Computed values

| formula | symmetry | case | theory | remark | result |
|---|---|---|---|---|---|
| amorphous InGaZnO4 (a-InGaZnO4) | - | O atom (neighbours Ga at 1.86 Å (which has 4 O), Ga at 1.88 Å (4 O), Zn at 1.98 Å (4 O); 2.56 Å from the defect) at interstitial H (charge -1; as H on metal; nearest metals Ga at 1.6 Å, Ga at 2.1 Å, Zn at 3.3 Å, In at 3.3 Å and Ga at 3.3 Å) | r2SCAN | not checked against measurements; a learned potential made the glass; usually not the lowest form at this charge; without the cell's charged background, about 0.2 eV higher per unit of positive charge; with the core hole its sign may differ | initial-state O 1s core-level binding energy shift relative to the O average in the defect-free film -0.40 eV; O 1s binding energy shift in the initial-state approximation, relative to the same atom without the defect -0.35 eV |
| hydroxylated (101) face of α-cristobalite SiO2 with 4.9 OH nm⁻² present as single silanols | - | band of the umbrella of CH3 bonded to O (mixed with the antisymmetric deformation of CH3 bonded to O; 3 modes per cell) at the reacting site after the step O-H* + Si(nPr)(OMe)3 → O-Si(nPr)(OMe)2* + MeOH, cell covering 1.6 square nanometres | rev-vdW-DF2 | such values missed their lab check in r2SCAN+rVV10; the product may have lower forms | harmonic vibrational frequency (intensity-weighted average) 1432 1/cm |
| alpha-Al2O3 | R-3c | P on O's site, net spin 1 μB at charge +2 and 0 μB at charge +1, in a metastable form at charge +1 | DD-r2SCAN | one charge is never the lowest (negative U); such values missed their lab check | vertical emission energy for radiative capture of an electron by the defect in charge state +2 4.64 eV; Franck-Condon photoionization energy for electron release from charge +1 7.79 eV; vertical emission energy for radiative hole capture at charge state +1 2.36 eV; Franck-Condon photoionization energy for hole release from charge +2 5.51 eV |
| [Ga(H2O)6]^3+ + C4H2O4^2- = [Ga(C4H2O4)(H2O)4]^+ + 2 H2O (aqueous) | - | ligand, in any protonation state: maleate | r2SCAN-D4/SMD//B3LYP-D4 with no outer waters | the same calculation in ωB97M-V/SMD missed its lab check; the method's mean absolute error on like measurements is 8.8 log units | binding constant expressed as log10 K at 25 °C 21.4 |
| two-atom system of uncharged Zn and Mo in free space | - | ΔE = E_pair − ΣE_atom, lowest electronic state identified | scalar-relativistic ωB97M-V | not checked against measurements | pair potential V(r) at r = 1.3 Å 37.19 eV; pair potential V(r) at r = 1.4 Å 24.92 eV; pair potential V(r) at r = 1.5 Å 17.02 eV; pair potential V(r) at r = 1.6 Å 11.68 eV; pair potential V(r) at r = 1.8 Å 5.483 eV; pair potential V(r) at r = 2 Å 2.341 eV |
| first transition state in the aqueous oxidation of the Si-As bond of Si(OH)3-AsH2 (a cluster model of arsenic-doped silicon) by HO2⁻ | - | 3 further explicit waters, etchant at 1 mol/L, multistep oxidation; at this point: Si-O forms | B3LYP-D4/C-PCM | - | Si-As bond distance (bond to the leaving group) 2.376 angstrom; magnitude of the imaginary frequency ν‡ 106 1/cm; Si···O distance for the bond being formed 2.433 angstrom; attack angle relative to the bond to the leaving group 78 degrees |
| [PtCl4(OH)2]2- + Cl- + H+ = [PtCl5(OH)]2- + H2O (aqueous) | - | - | PBE0-D3(BJ)/SMD//B3LYP-D4 with no outer waters and a literature proton hydration energy | not checked against measurements, and ωB97M-V/SMD's mean absolute error on binding constants is 8.1 log units | decadic logarithm of Keq at 25 °C 14.7 |
| dissociation of adsorbed SiF3N(CH3)2 into adsorbed N(CH3)2 and SiF3 on Si-terminated hexagonal MoSi2(10-11) | - | - | optB88-vdW//rev-vdW-DF2 | the same calculation in rev-vdW-DF2 missed its lab check; the saddle is mainly another motion than the bond's breaking | barrier height from the adsorbed reactant to the transition state 0.61 eV; apparent activation barrier, referenced to the gas-phase reactant -0.03 eV |
| Zr3Al | Pm-3m, #221 | no deviation from stoichiometry | PBEsol + transition-state theory with r2SCAN vibrations | the same calculation in r2SCAN missed its lab check on diffusion in compounds; leaves out a mechanism that could be faster; a lower path may exist | diffusion activation energy Q at 300 °C for net transport of entire formula units (not tracer diffusion) 3.97 eV; common logarithm of the net-transport formula-unit diffusivity (not a tracer diffusivity) in cm²/s at 100 °C -52.1; common logarithm of the net-transport formula-unit diffusivity (not a tracer diffusivity) in cm²/s at 300 °C -33.4; common logarithm of the net-transport formula-unit diffusivity (not a tracer diffusivity) in cm²/s at 400 °C -28.2 |
| the reaction Rh(hfac)(CO)2(g) + 3 (CH3)2NNH2(g) → Rh(s) + 3 CH3NCH2(g) + 3 HCN(g) + 4 CO(g) + 1/2 H2(g) + 6 HF(g) | - | hfac: hexafluoroacetylacetonate | optB88-vdW//rev-vdW-DF2 | this method missed its lab check, putting depositions too far uphill | electronic energy of reaction 5.26 eV; ΔG_rxn (200 °C, each gas at 1 bar) -5.18 eV; ΔG_rxn (300 °C, each gas at 1 bar) -7.11 eV; ΔG_rxn (400 °C, each gas at 1 bar) -9.04 eV |
| gas-phase dissociative electron attachment e⁻ + AuCl(PMe3) → AuCl⁻ + PMe3 | - | - | r2SCAN-D4//ωB97X-D3(BJ) | not checked against measurements | Eth (thermochemical, 0 K) 1.07 eV |
| the aqueous equilibrium [CdCl2(H2O)4] ⇌ [CdCl2(OH)(H2O)2]⁻ + H2O + H⁺ | - | - | ωB97M-V/C-PCM//B3LYP-D4 with no outer waters and a literature proton hydration energy | the same calculation in ωB97M-V/SMD missed its lab check | acid dissociation exponent at 25 °C 11.1 |
| TiN(111) surface with a full O monolayer at bulk-continuation N sites, one in three O present as O-H | - | reaction O-H* + MoO2Br2 → O-MoO2Br* + HBr, A = 0.93 nm², P = 10 Pa | transition-state theory on r2SCAN+rVV10 | this method missed its lab check on sticking probabilities; the path was followed in a higher electronic state | lg of the reactive collision probability at the surface at 250 °C -2.6 |
| the fourth intermediate in the aqueous cleavage of the Si-N bond of Si(NH2)3-N(SiH3)2 (a cluster model of silicon nitride) by water (helped by H3PO4) | - | 3 further explicit waters, etchant at 1 mol/L, associative path; at this point: adduct | B3LYP-D4/C-PCM | - | Si-N bond distance (bond to the leaving group) 1.815 angstrom |
| gaseous Ni(OH)(Me-amd) | - | name: (N,N'-dimethylacetamidinato)(hydroxo)nickel | B2GP-PLYP-D3(BJ)//ωB97X-D3(BJ) | not checked against measurements; a ground state's spin is unsure | adiabatic ionization energy (AIE) 7.61 eV |
| monoclinic hafnium(IV) oxide | - | point defect As_{O}, q = +2, S = 1/2, 3-fold coordinated O site with a mean Hf–O distance of 2.08 Å, approximate C1 symmetry | HSE06 | this charge is never the stable one | total spin-up minus spin-down population of the As atoms 0.52 electrons; total spin-up minus spin-down population of the Hf atoms 0.15 electrons; total spin-up minus spin-down population of the O atoms 0.33 electrons |
| LuAu4 | I4/m, #87 | r²SCAN geometry | r2SCAN + spin-orbit coupling | - | ballistic conductance per unit area across the (001) plane 0.432 ×10¹⁵ S/m²; ballistic conductance per unit area across the (100) plane 0.430 ×10¹⁵ S/m²; ballistic conductance per unit area across the (110) plane 0.436 ×10¹⁵ S/m²; ballistic conductance per unit area across the (101) plane 0.458 ×10¹⁵ S/m²; ballistic conductance per unit area across the (111) plane 0.464 ×10¹⁵ S/m² |
| gaseous SbO | - | name: antimony monoxide | ωB97X-D3(BJ) | - | R_Sb–O 1.798 angstrom |
| gas-phase ligand exchange Ir(acac)(CO)2 + AlH3 → IrH(CO)2 + AlH2(acac) | - | acac: acetylacetonate | ωB97M-V//ωB97X-D3(BJ) | not checked against measurements | H(products) − H(reactants) at 298 K -73.0 kJ/mol; Gibbs free energy of reaction at 100 °C and 1 bar -88.7 kJ/mol; Gibbs free energy of reaction at 200 °C and 1 bar -93.3 kJ/mol; Gibbs free energy of reaction at 300 °C and 1 bar -98.1 kJ/mol; Gibbs free energy of reaction at 400 °C and 1 bar -103.0 kJ/mol |
| the gas-phase dissociative ionization e⁻ + GeCl2(OiPr) → GeCl(OiPr) + Cl⁺ + 2 e⁻ | - | - | B2GP-PLYP-D3(BJ)//ωB97X-D3(BJ) | not checked against measurements | Eth (thermochemical, 0 K) 14.71 eV |
| Sc(CH3NC(CH3)NCH2)* → Sc* + CH3NC(CH3)NCH2* on Al3Sc(111) (mixed Al/Sc termination) | - | - | harmonic transition-state theory on rev-vdW-DF2 | this method missed its lab check on barriers; no saddle was found on the path | log₁₀ of the forward rate constant kf (s⁻¹) at 200 °C 0.9; log₁₀ of the forward rate constant kf (s⁻¹) at 300 °C 3.0; log₁₀ of the forward rate constant kf (s⁻¹) at 400 °C 4.4; log10 of the site-normalized backward rate constant in s⁻¹ at unit coverages, 300 °C 10.6 |
| bare C54-TiSi2(001) | - | dicarbonyl(methylcyclopentadienyl)(nitrosyl)molybdenum adsorbed, 1.57 nm² cell | r2SCAN+rVV10 | the adsorbed molecule has a nearly broken bond; the slab has a lower form | change in surface dipole moment per simulation cell upon adsorption (positive when its positive end faces outward) 0.08 e Å; adsorption-induced work function change -0.11 eV; zero-point energy correction to the adsorption energy 0.00 eV; entropy change on adsorption (harmonic approximation, 250 °C, 1 bar) -273 J/(mol K) |
| wurtzite AlN co-doped with Ca (33.3% of cation sites) and Ta (16.7% of cation sites) | - | fully relaxed Al24Ca16Ta8N48 supercell, one special quasi-random structure | PBEsol | the same calculation in r2SCAN+rVV10 missed its lab check | high-frequency dielectric constant perpendicular to the c axis 5.85; ε∞ parallel to c 6.17 |
| otherwise hydrogen-terminated Si(110) surface | - | gain peak (mostly the Si-H stretch of SiH bonded to three Si) in the infrared difference spectrum (after less before, reacting groups only, field normal to the surface, 20 cm-1 line width) of the step Cl* + H* → HCl(g) (at two bonded surface atoms (Si-Cl and Si-H)), cell covering 1.3 square nanometres | r2SCAN+rVV10 | the product may have lower forms | harmonic vibrational wavenumber ν̃ 2139 1/cm |
| Y-doped wurtzite Al0.75Sc0.25N with Y on 8.33% of cation sites | - | fully relaxed Al32Sc12Y4N48 supercell, one special quasi-random structure | r2SCAN+rVV10 | - | c-axis longitudinal speed of sound under open-circuit conditions 8.72 km s⁻¹ |
| a-Ta2O5 slab with 4.7 surface OH per nm² | - | reaction [C6H5N]H* + Hf(NMe2)4 → [C6H5N]Hf(NMe2)3* + HNMe2 (Hf(NMe2)4 = tetrakis(dimethylamido)hafnium) at a full inhibitor layer of aniline (bound by aniline + OH* → C6H6N* + H2O; 3.9 per nm²), A = 1.27 nm², P = 10 Pa | transition-state theory on optB88-vdW//r2SCAN+rVV10 | not checked against measurements; from a constrained structure, not a true saddle; one patch of a glass that a learned potential made; the slab has a lower form; with estimated vibrations | kB T² d ln k/dT for the reaction from the adsorbed state at 250 °C 1.63 eV; log10 of the rate constant from the adsorbed state in s⁻¹ at 250 °C -7.2; lg of the reactive collision probability at the surface at 250 °C -17.8 |
| two-atom system of uncharged Mo and Hg in free space | - | lowest state found, impact parameter b = 0, vs. Ecm | scalar-relativistic Hartree-Fock | not checked against measurements | turning-point distance for a collision energy of 1 eV 2.526 angstrom; turning-point distance for a collision energy of 3 eV 2.228 angstrom; turning-point distance for a collision energy of 10 eV 1.893 angstrom; turning-point distance for a collision energy of 30 eV 1.578 angstrom; turning-point distance for a collision energy of 100 eV 1.241 angstrom; turning-point distance for a collision energy of 300 eV 0.982 angstrom |
| HCOOH(ads) → COOH(ads) + H(ads) on Mo(110) at a Cl precoverage of 5.3 nm⁻² | - | 1.12 nm² of surface per periodic cell | RPBE//rev-vdW-DF2 | the barrier may be too high, as the path starts above the reactants' lowest state; the layer rearranges into a higher form than its reference, and a lower one may exist; any barrier to entering the layer is left out | apparent activation barrier, referenced to the gas-phase reactant 0.29 eV |
| abstraction AlCl3(g) + CH3(g) → AlCl2(g) + CH3Cl(g) | - | - | transition-state theory with Eckart tunneling on PBE0-D3(BJ)//ωB97X-D3(BJ) | - | log10 rate constant (cm3 molecule-1 s-1, 100 °C, high-P limit) -26.9; log10 rate constant (cm3 molecule-1 s-1, 200 °C, high-P limit) -23.9; log10 rate constant (cm3 molecule-1 s-1, 300 °C, high-P limit) -21.9; log10 rate constant (cm3 molecule-1 s-1, 400 °C, high-P limit) -20.5 |
| Ru(0001) with one hcp-bound O atom per four top-layer Ru atoms (2×2 periodicity) | - | O atom (bonded to H and C, and to Ru of the surface; donating an H bond to O) of intact adsorbed tBuOH, adsorbate coverage of 0.99 per nm² | r2SCAN on r2SCAN+rVV10 geometries | - | ground-state Bader charge of O -1.20 e; q_Bader(O) with the core hole (hole charge included) -0.79 e; ΔN_Bader of the adsorbate (core-hole state minus ground state, overestimates charge transfer) 0.29 |
| isolated Zn atom dissolved in low-density a-SiO2 | - | net charge +1, Fermi energy at midgap, cell average over ground-state sites | DD-PBE0 on r2SCAN geometries | not checked against measurements; the glass is a bond-switching model | solution energy relative to a free zinc atom 0.19 eV |
| AlH(iPr-amd) adsorbed on Al/Co-terminated CoAl(110) | - | iPr-amd: N,N'-diisopropylacetamidinate | r2SCAN+rVV10//rev-vdW-DF2 | the same calculation in rev-vdW-DF2 missed its lab check; the slab's lower magnetic state isn't used | formation energy relative to Al(s), CH4(g), NH3(g) and H2(g) 3.53 eV |